Relaxed structures from a DFT study of P on Ga's site at the As core of the 30° Shockley partial in GaAs (F-43m)

They can include metastable forms and reference structures, such as a clean host or a free molecule. Learned potentials proposed many of the starting structures, and made any amorphous part.

The defect in the dipole's cell (As288Ga287P), relaxed in r2SCAN:
576
Lattice="21.4436 -19.6645 0.9696 20.3312 19.6645 -0.8532 0 0 16.0337" pbc="T T T"
As 12.495 9.429 -0.38
Ga 28.725 10.227 -0.276
As 17.192 6.138 -0.195
As 24.147 6.123 -0.153
Ga 19.514 6.944 -0.157
Ga 26.454 6.937 -0.203
As 19.492 9.397 -0.167
As 26.428 9.391 -0.205
Ga 14.834 10.224 -0.243
Ga 21.81 10.21 -0.157
As 14.862 12.682 -0.211
Ga 24.21 3.669 -0.099
As 21.818 12.666 -0.119
Ga 17.195 13.489 -0.134
Ga 24.129 13.483 -0.142
As 24.166 15.94 -0.064
Ga 22.014 0.398 0.048
As 17.262 15.944 -0.046
Ga 19.594 16.777 -0.017
As 19.71 -0.419 0.076
Ga 15.189 0.446 0.105
As 17.562 -3.691 0.234
Ga 19.864 -2.87 0.191
Ga 26.86 -2.855 0.234
As 12.88 -0.364 0.184
As 31.646 -3.58 0.391
Ga 12.968 -2.882 0.408
Ga 10.734 -6.298 0.499
Ga 31.626 -6.06 0.486
As 10.755 -3.877 0.506
As 8.398 -6.999 0.609
Ga 6.135 -2.897 0.737
Ga 34.005 -2.806 0.859
As 6.199 -0.419 0.867
Ga 3.941 0.445 0.979
As 41.236 -0.424 1.101
Ga 38.943 0.409 1.161
As 4.22 2.892 1.194
Ga 6.57 3.711 1.239
As 34.166 -0.365 1.279
As 6.632 6.164 1.346
As 11.308 2.919 1.423
Ga 34.489 3.743 1.507
As 34.526 6.184 1.541
Ga 8.976 6.952 1.52
Ga 11.329 10.264 1.603
As 9.706 -0.485 1.714
As 32.189 2.993 1.676
Ga 13.691 3.671 1.749
As 13.665 6.131 1.692
Ga 29.905 6.991 1.675
As 29.89 9.43 1.702
Ga 27.674 3.675 1.849
As 27.618 6.132 1.791
Ga 16.003 6.937 1.792
As 15.997 9.397 1.775
As 22.968 9.395 1.842
Ga 18.325 10.209 1.834
Ga 25.281 10.216 1.808
As 25.291 12.676 1.842
As 18.416 2.849 1.901
As 25.375 2.854 1.908
Ga 20.731 3.667 1.916
As 20.674 6.122 1.856
Ga 22.989 6.939 1.851
As 18.345 12.666 1.873
Ga 20.666 13.486 1.895
As 23.212 -0.421 2.049
As 30.042 -0.407 1.953
Ga 25.513 0.402 2.008
P 11.77 0.642 2.03
As 20.723 15.943 1.979
Ga 23.04 16.775 1.965
As 16.247 -0.427 2.147
Ga 18.549 0.399 2.078
As 18.733 -16.792 2.21
Ga 21.043 -15.958 2.174
As 21.042 -3.688 2.201
Ga 16.404 -2.881 2.238
Ga 23.353 -2.871 2.195
As 21.107 -13.504 2.252
Ga 16.499 -12.677 2.317
Ga 23.426 -12.682 2.255
As 16.505 -10.229 2.347
As 23.45 -10.226 2.288
Ga 18.812 -9.41 2.299
Ga 25.773 -9.409 2.324
As 18.79 -6.958 2.289
As 25.767 -6.953 2.304
Ga 21.101 -6.14 2.264
As 28.052 -3.674 2.281
Ga 30.374 -2.818 2.317
Ga 14.163 -6.175 2.377
Ga 28.092 -6.128 2.371
As 14.121 -3.729 2.389
Ga 32.171 0.652 2.376
As 30.446 -10.239 2.465
Ga 11.876 -9.449 2.478
As 11.866 -7.008 2.517
As 32.796 -6.926 2.527
Ga 9.668 -2.936 2.468
Ga 7.268 -6.162 2.63
As 7.329 -3.697 2.687
Ga 35.14 -6.147 2.752
As 35.196 -3.69 2.841
Ga 7.519 0.474 2.757
Ga 37.554 -2.89 2.937
As 2.852 -0.423 2.977
Ga 0.563 0.421 3.035
As 37.796 -0.437 3.147
Ga 35.511 0.364 3.244
As 7.789 2.872 3.235
As 35.617 2.853 3.462
Ga 10.185 3.566 3.519
As 10.167 6.06 3.542
Ga 33.377 6.982 3.567
As 12.493 9.408 3.633
Ga 31.08 3.843 3.691
As 31.047 6.257 3.683
Ga 12.487 6.934 3.678
Ga 28.731 10.212 3.726
As 14.86 2.787 3.802
As 28.836 2.86 3.841
As 17.167 6.099 3.811
Ga 26.458 6.942 3.8
As 19.485 9.382 3.839
As 26.427 9.393 3.801
Ga 14.827 10.219 3.767
Ga 21.805 10.205 3.849
As 14.851 12.682 3.8
As 21.905 2.849 3.928
Ga 17.194 3.634 3.871
Ga 24.209 3.667 3.905
As 24.152 6.121 3.852
Ga 19.493 6.923 3.85
As 21.824 12.664 3.885
Ga 17.184 13.487 3.879
Ga 24.14 13.489 3.861
As 24.202 15.95 3.934
Ga 22.048 0.399 4.042
Ga 28.91 0.38 3.978
As 17.242 15.942 3.973
Ga 19.571 16.774 3.995
As 19.754 -0.423 4.069
As 26.623 -0.421 4.056
Ga 14.944 0.315 4.119
As 22.187 -16.782 4.171
Ga 17.579 -15.968 4.233
Ga 24.513 -15.948 4.178
As 17.578 -3.699 4.24
As 24.529 -3.69 4.222
Ga 19.876 -2.874 4.197
As 12.711 -0.701 4.248
As 17.64 -13.51 4.304
As 24.584 -13.494 4.262
Ga 19.949 -12.686 4.266
Ga 26.914 -12.677 4.317
As 19.965 -10.229 4.299
As 26.949 -10.216 4.341
Ga 22.28 -9.41 4.29
As 22.265 -6.956 4.277
Ga 17.631 -6.15 4.298
Ga 24.584 -6.142 4.293
Ga 26.847 -2.864 4.251
As 13.049 -10.249 4.45
Ga 15.352 -9.428 4.365
Ga 29.284 -9.396 4.445
As 15.332 -6.984 4.369
As 29.298 -6.925 4.4
As 31.662 -3.579 4.396
Ga 10.669 -6.171 4.512
Ga 31.631 -6.061 4.493
Ga 13.028 -3.035 4.491
As 8.382 -7.006 4.618
As 10.676 -3.706 4.558
Ga 6.193 -2.891 4.728
As 6.445 -0.427 4.817
Ga 34.044 -2.844 4.852
Ga 4.107 0.421 4.939
Ga 32.256 0.647 4.86
As 41.163 -0.426 5.127
Ga 38.873 0.413 5.202
As 4.25 2.878 5.193
As 34.382 -0.432 5.275
Ga 6.592 3.688 5.253
As 6.646 6.147 5.348
Ga 34.509 3.747 5.487
Ga 8.993 6.921 5.518
As 11.385 2.702 5.634
As 32.226 2.971 5.639
As 34.533 6.187 5.55
Ga 11.327 10.259 5.609
As 13.667 6.095 5.708
Ga 29.898 6.997 5.714
As 29.886 9.432 5.722
Ga 13.697 3.624 5.774
Ga 27.663 3.679 5.827
As 27.611 6.134 5.799
Ga 15.998 6.924 5.798
As 15.995 9.386 5.779
As 22.956 9.381 5.85
Ga 18.323 10.202 5.839
Ga 25.266 10.192 5.817
As 30.24 -0.35 5.947
As 18.411 2.842 5.896
As 25.366 2.854 5.916
Ga 20.725 3.661 5.916
As 20.67 6.115 5.86
Ga 22.984 6.928 5.854
As 25.259 12.642 5.855
As 18.347 12.66 5.875
Ga 20.668 13.483 5.896
Ga 18.574 0.392 6.048
Ga 25.474 0.401 6.045
As 20.728 15.941 5.974
Ga 23.046 16.78 5.953
As 16.288 -0.443 6.07
As 23.184 -0.423 6.075
As 18.717 -16.789 6.223
Ga 21.032 -15.956 6.186
As 21.038 -3.689 6.216
Ga 16.429 -2.891 6.25
Ga 23.348 -2.872 6.207
Ga 11.679 0.275 6.242
As 21.101 -13.5 6.262
Ga 16.504 -12.675 6.326
Ga 23.419 -12.674 6.266
As 23.448 -10.218 6.297
Ga 18.811 -9.41 6.312
Ga 25.774 -9.401 6.334
As 18.788 -6.958 6.305
As 25.774 -6.943 6.311
Ga 21.097 -6.14 6.277
As 28.074 -3.654 6.286
Ga 30.401 -2.782 6.315
As 16.505 -10.228 6.365
Ga 14.192 -6.253 6.417
Ga 28.103 -6.115 6.376
As 14.19 -3.833 6.431
As 30.453 -10.262 6.465
Ga 11.875 -9.462 6.458
As 11.871 -7.026 6.463
As 32.792 -6.93 6.537
Ga 7.229 -6.217 6.645
As 7.232 -3.777 6.726
Ga 9.533 -3.021 6.654
Ga 35.133 -6.148 6.771
As 35.18 -3.689 6.876
As 2.883 -0.416 6.912
Ga 37.532 -2.88 6.957
Ga 0.59 0.42 6.989
Ga 7.374 0.428 6.951
As 37.712 -0.421 7.202
As 9.537 -0.626 7.271
Ga 35.415 0.441 7.335
As 7.758 2.851 7.266
As 35.599 2.899 7.483
Ga 10.159 3.576 7.545
As 10.158 6.065 7.559
Ga 33.37 6.983 7.576
As 12.494 9.405 7.638
Ga 31.082 3.723 7.677
As 31.066 6.174 7.682
Ga 12.486 6.929 7.679
Ga 28.721 10.218 7.737
As 14.936 2.839 7.822
As 28.808 2.883 7.839
As 17.188 6.125 7.819
Ga 26.451 6.931 7.812
As 19.487 9.39 7.848
As 26.424 9.383 7.811
Ga 14.83 10.212 7.772
As 14.86 12.674 7.804
Ga 28.994 0.44 7.912
As 21.899 2.848 7.936
Ga 17.246 3.672 7.882
Ga 24.205 3.667 7.914
As 24.144 6.119 7.862
Ga 19.508 6.936 7.858
Ga 21.803 10.203 7.858
As 21.808 12.658 7.895
Ga 17.192 13.485 7.881
Ga 24.118 13.475 7.871
As 24.145 15.93 7.947
As 26.692 -0.406 8.032
As 17.259 15.941 7.969
Ga 19.591 16.775 7.997
As 19.718 -0.422 8.089
Ga 15.215 0.4 8.08
Ga 22.017 0.396 8.064
As 22.194 -16.784 8.169
Ga 17.578 -15.962 8.249
Ga 24.52 -15.952 8.174
As 24.538 -3.68 8.228
Ga 19.875 -2.871 8.215
Ga 26.857 -2.852 8.249
As 12.978 -0.477 8.194
As 17.637 -13.505 8.319
As 24.587 -13.497 8.259
Ga 19.946 -12.683 8.277
Ga 26.92 -12.686 8.316
As 19.967 -10.227 8.31
As 26.95 -10.223 8.345
Ga 22.281 -9.406 8.3
As 22.269 -6.952 8.286
Ga 17.627 -6.151 8.316
Ga 24.589 -6.134 8.3
As 17.578 -3.697 8.265
Ga 15.349 -9.451 8.397
Ga 29.285 -9.408 8.443
As 15.336 -7.012 8.419
As 29.295 -6.932 8.405
As 31.645 -3.582 8.407
Ga 13.001 -2.935 8.366
As 13.03 -10.235 8.463
Ga 10.735 -6.317 8.508
Ga 31.624 -6.063 8.501
As 10.766 -3.909 8.523
As 8.394 -7.013 8.623
Ga 6.107 -2.902 8.744
Ga 34.004 -2.807 8.875
As 6.148 -0.428 8.874
Ga 3.911 0.444 8.981
As 41.233 -0.426 9.115
Ga 38.941 0.407 9.177
As 4.22 2.888 9.208
As 34.167 -0.366 9.297
Ga 6.579 3.693 9.258
As 6.634 6.151 9.363
Ga 34.489 3.743 9.526
Ga 8.982 6.932 9.524
As 11.421 2.806 9.639
As 34.526 6.184 9.562
Ga 11.328 10.259 9.614
As 32.188 2.993 9.694
As 13.685 6.13 9.713
Ga 29.905 6.991 9.693
As 29.89 9.431 9.718
As 9.59 -0.627 9.796
Ga 13.735 3.672 9.78
As 27.617 6.132 9.808
Ga 16.014 6.944 9.807
As 16.001 9.401 9.791
Ga 18.327 10.211 9.85
Ga 25.27 10.199 9.824
As 18.424 2.854 9.915
As 25.373 2.855 9.923
Ga 20.736 3.668 9.93
Ga 27.673 3.676 9.866
As 20.675 6.121 9.872
Ga 22.988 6.933 9.867
As 22.961 9.387 9.859
As 18.344 12.668 9.889
As 25.266 12.651 9.857
Ga 20.664 13.486 9.911
As 30.042 -0.405 9.97
Ga 25.511 0.403 10.027
As 20.718 15.942 9.995
Ga 23.033 16.774 9.978
As 16.278 -0.418 10.148
As 23.209 -0.419 10.07
Ga 11.769 0.401 10.103
Ga 18.574 0.405 10.094
As 18.73 -16.794 10.225
Ga 21.038 -15.959 10.187
As 21.047 -3.686 10.227
Ga 23.356 -2.869 10.215
As 21.105 -13.504 10.267
Ga 16.501 -12.683 10.347
Ga 23.422 -12.68 10.269
As 23.448 -10.224 10.302
Ga 18.813 -9.41 10.322
Ga 25.77 -9.405 10.336
As 18.793 -6.957 10.316
As 25.766 -6.949 10.317
Ga 21.103 -6.139 10.287
As 28.05 -3.67 10.294
Ga 16.413 -2.871 10.262
Ga 30.373 -2.817 10.332
As 16.509 -10.237 10.388
Ga 14.16 -6.167 10.409
Ga 28.09 -6.123 10.378
As 14.123 -3.711 10.388
Ga 9.563 -3.013 10.445
Ga 32.172 0.653 10.393
As 30.449 -10.254 10.472
Ga 11.878 -9.45 10.497
As 11.866 -7.008 10.534
As 32.796 -6.93 10.54
Ga 7.237 -6.204 10.641
As 7.257 -3.758 10.696
Ga 35.14 -6.149 10.767
Ga 7.501 0.416 10.757
As 35.197 -3.692 10.857
Ga 37.555 -2.892 10.954
As 2.842 -0.424 10.992
Ga 0.556 0.419 11.052
As 37.799 -0.439 11.166
As 7.786 2.836 11.249
Ga 35.514 0.363 11.262
As 35.618 2.851 11.479
Ga 10.158 3.608 11.548
As 10.155 6.092 11.565
Ga 33.378 6.987 11.587
As 12.495 9.415 11.647
Ga 31.081 3.845 11.708
As 31.048 6.261 11.701
Ga 12.488 6.941 11.686
Ga 28.737 10.221 11.743
As 14.919 2.859 11.838
As 17.187 6.127 11.83
Ga 26.461 6.946 11.818
As 26.432 9.398 11.818
Ga 14.829 10.224 11.782
As 14.852 12.686 11.817
As 21.909 2.853 11.946
As 28.837 2.862 11.858
Ga 17.247 3.673 11.898
Ga 24.213 3.669 11.923
As 24.155 6.123 11.869
Ga 19.51 6.938 11.868
As 19.491 9.394 11.856
Ga 21.809 10.21 11.867
As 21.823 12.667 11.903
Ga 17.186 13.489 11.897
Ga 24.137 13.487 11.878
Ga 28.911 0.382 11.995
As 17.245 15.944 11.992
As 24.191 15.948 11.952
Ga 19.575 16.774 12.016
As 19.75 -0.416 12.099
As 26.624 -0.419 12.073
Ga 15.057 0.418 12.115
Ga 22.049 0.402 12.067
As 22.18 -16.783 12.183
Ga 24.503 -15.947 12.183
As 24.532 -3.689 12.24
Ga 19.876 -2.867 12.219
As 12.734 -0.424 12.236
Ga 17.581 -15.974 12.252
As 17.644 -13.518 12.327
As 24.579 -13.493 12.273
Ga 19.951 -12.688 12.284
Ga 26.908 -12.671 12.322
As 19.969 -10.232 12.319
As 26.947 -10.211 12.35
Ga 22.283 -9.411 12.308
As 22.269 -6.957 12.296
Ga 17.63 -6.14 12.32
Ga 24.587 -6.141 12.31
As 17.574 -3.687 12.266
Ga 26.849 -2.863 12.267
Ga 15.347 -9.407 12.396
Ga 29.277 -9.379 12.438
As 15.323 -6.952 12.406
As 29.296 -6.913 12.405
As 31.663 -3.576 12.41
Ga 12.945 -2.876 12.374
As 13.049 -10.241 12.472
Ga 10.676 -6.148 12.523
Ga 31.632 -6.057 12.504
As 10.646 -3.667 12.536
As 8.388 -6.994 12.63
Ga 6.178 -2.899 12.745
As 6.426 -0.433 12.832
Ga 34.046 -2.844 12.867
Ga 32.257 0.647 12.877
Ga 4.098 0.421 12.952
As 41.17 -0.426 13.151
Ga 38.878 0.409 13.223
As 4.233 2.88 13.199
Ga 6.567 3.698 13.233
As 34.383 -0.432 13.292
As 6.635 6.16 13.351
Ga 34.511 3.747 13.504
Ga 8.961 6.999 13.5
As 34.535 6.188 13.567
Ga 11.328 10.273 13.619
As 11.357 2.84 13.654
As 32.227 2.972 13.656
As 13.674 6.129 13.725
Ga 29.901 7.006 13.732
As 29.89 9.445 13.741
Ga 13.71 3.668 13.795
Ga 27.666 3.683 13.845
As 27.614 6.14 13.818
Ga 16.009 6.942 13.816
As 16 9.4 13.798
Ga 25.272 10.198 13.834
As 18.429 2.859 13.924
As 25.369 2.856 13.935
Ga 20.742 3.67 13.939
As 20.678 6.123 13.88
Ga 22.991 6.934 13.873
As 22.962 9.388 13.867
Ga 18.329 10.21 13.857
As 25.265 12.65 13.872
As 18.352 12.667 13.894
Ga 20.673 13.488 13.916
As 30.242 -0.349 13.964
As 20.735 15.945 13.996
Ga 23.054 16.783 13.977
As 16.263 -0.412 14.116
As 23.186 -0.422 14.096
Ga 18.568 0.41 14.078
Ga 25.477 0.403 14.064
As 18.72 -16.793 14.241
Ga 21.034 -15.958 14.202
As 21.04 -3.688 14.234
Ga 23.35 -2.872 14.225
As 21.104 -13.503 14.279
Ga 16.505 -12.674 14.342
Ga 23.421 -12.675 14.281
As 23.452 -10.22 14.313
Ga 18.814 -9.408 14.328
Ga 25.777 -9.399 14.348
As 18.791 -6.956 14.321
As 25.777 -6.942 14.327
Ga 21.101 -6.14 14.294
As 28.076 -3.654 14.302
Ga 16.408 -2.865 14.26
Ga 30.404 -2.781 14.332
Ga 11.586 0.452 14.253
As 16.507 -10.225 14.38
Ga 14.155 -6.131 14.413
Ga 28.105 -6.114 14.39
As 14.104 -3.659 14.39
As 30.439 -10.207 14.465
Ga 11.878 -9.439 14.475
As 11.866 -6.993 14.48
As 32.793 -6.919 14.551
Ga 7.236 -6.211 14.659
As 7.238 -3.767 14.74
Ga 9.537 -3.005 14.651
Ga 35.136 -6.142 14.787
As 35.182 -3.685 14.893
As 2.901 -0.414 14.942
Ga 37.535 -2.879 14.975
Ga 0.602 0.419 15.016
Ga 7.363 0.461 14.95
As 9.534 -0.593 15.23
As 37.714 -0.42 15.221
As 7.718 2.889 15.255
Ga 35.417 0.441 15.352
As 35.602 2.898 15.5
Ga 10.052 3.756 15.479
As 10.123 6.196 15.535
Ga 33.371 6.988 15.59
Ga 31.083 3.725 15.693
As 31.068 6.177 15.698
Ga 12.483 6.961 15.69
As 14.936 2.873 15.842
Ga 28.997 0.44 15.928
As 28.81 2.884 15.856
Ga 17.256 3.688 15.905
As 26.696 -0.408 16.049
As 21.903 2.85 15.959
As 22.195 -16.784 16.187
Ga 24.519 -15.951 16.189
As 24.541 -3.683 16.245
Ga 17.581 -15.964 16.266
As 17.641 -13.507 16.332
As 24.587 -13.496 16.277
Ga 19.95 -12.685 16.294
Ga 26.918 -12.681 16.328
As 19.971 -10.229 16.325
Ga 22.286 -9.408 16.316
As 22.273 -6.954 16.302
Ga 17.622 -6.145 16.324
Ga 24.593 -6.137 16.317
As 26.95 -10.219 16.362
Ga 15.34 -9.42 16.39
As 15.317 -6.969 16.394
As 29.295 -6.924 16.425
As 13.03 -10.227 16.475
Ga 29.281 -9.395 16.464
